Computed values

crystal  symmetry  case  functional  distance from iridium to the furthest atom in its first coordination sphere [Å]  strain perpendicular to the (001) plane [%]
MnP-type IrSi  Pnma  +1.5% biaxial strain in the (001) plane  r2SCAN  2.588  -1.230